DFT results

| Formula | Symmetry | Functional | Result |
|---|---|---|---|
| Ag1 S2 Sc1 | R3m | r²SCAN, of the electrons alone, at long wavelengths | birefringence δ 0.088; refractive index 2.744 |
| PdAg4Zn4In | P4mm | DFT (PBEsol) | mean linear thermal expansion coefficient at 300 K (full QHA, PBEsol) 27.8 ppm/K; fraction of the positive thermal expansion canceled by negative-Grüneisen modes at 300 K (PBEsol) 0.0 % |